Calculated properties

crystal	system	functional	remark	Pd 3d5/2 core-level binding energy relative to EF (calibrated against one experimental peak) [eV]	ΔEB(Pd 3d5/2) relative to the substrate line [eV]
clean (111) surface of palladium	surface Pd atom (bonded to 9 Pd, and to C of the adsorbate; 0.2 Å above the adsorbate-free surface's top heavy atom; one of 2 alike) beside reacted GaEt3 (split into C2H5Ga (on Pd) and 2 × C2H5 (on Pd)), coverage 0.95 × 10¹⁴ cm⁻²	PBEsol ΔSCF on r2SCAN+rVV10 geometries	its lab check passed, but had no case like this; other products may be lower	335.77	0.68